Simulation summary

compound, space group, case, method, result
Zn5STe4, I-4, -, PBEsol+D3(BJ), volume 24.9 Å³/atom
Ga6InP5As2, #160, -0.75% uniaxial strain along [11-20], r²SCAN, "energy relative to the unstrained cell 0.499 meV/atom; uniaxial stress, positive in tension -0.986 GPa"
Y5ScSe3S3, Cm, -, r²SCAN, mean distance from Sc to its 6 nearest neighbours 2.790 Å; mean distance from Y to its 6 nearest neighbours 2.822 Å
Mg4CoPt3Sb4, P-43m, -, PET-OMat-S (machine-learned potential), bulk modulus 88 GPa
Au5AgFr2S4, #2, -, BEEF-vdW, formation energy -0.55 eV/atom
Ti3VCN3, P4mm, -, PET-MAD-S 1.6 (machine-learned potential), shear modulus (Hill average) 154.2 GPa; Young's modulus (Hill average) 385.2 GPa; elastic constant C11 458.8 GPa; elastic constant C12 203.5 GPa; elastic constant C13 112.0 GPa; elastic constant C33 533.8 GPa
GaGeIO6, #149, -, SevenNet-l3i5 (machine-learned potential), formation energy -0.86 eV/atom
ScCdSe2, #166, -, HSE06, elastic Debye temperature 235.5 K
Cd2SnTl2Te4, #12, -, HISS+SOC, calculated band gap 0.95 eV
K2Al2Po3Te, Fmm2, -, HSE06, density 5.303 g/cm³; mean distance to the nearest neighbour 2.912 Å; lattice constant a 7.101 Å; lattice constant b 12.45 Å; lattice constant c 12.56 Å; mean distance from K to its 10 nearest neighbours 3.710 Å
AgCu, #227, -, EAM (force field), shear modulus (Hill average) 34.43 GPa; Young's modulus (Hill average) 93.88 GPa; elastic constant C11 136.8 GPa; elastic constant C12 103.5 GPa; elastic constant C44 55.71 GPa; Poisson's ratio (Hill average) 0.363
Nb11Os, Immm, at 3 GPa, HSE06, density of states within about 0.4 eV of the Fermi level 0.880 states/eV per atom
discandium carbide (Sc2C), #164, +0.5% biaxial strain in the (0001) plane, MS-PBEl, "density of states within about 0.2 eV of the Fermi level 0.802 states/eV per atom; mean Fermi velocity 2.151 10⁵ m/s; energy relative to the unstrained cell 0.540 meV/atom; mean in-plane stress, positive in tension 1.161 GPa"
PbGe2Si5, #8, -, PBEsol, density of states within about 0.2 eV of the Fermi level 0.046 states/eV per atom; shear modulus (Hill average) 46.40 GPa; Young's modulus (Hill average) 114.9 GPa; Poisson's ratio (Hill average) 0.238; longitudinal speed of sound in a polycrystal 5.470 km/s; transverse speed of sound in a polycrystal 3.206 km/s
NbTaSrBa3S9, #156, -, HSE06, calculated band gap 1.28 eV
LaSH, #194, -, PET-OMat-S (machine-learned potential), formation energy -1.63 eV/atom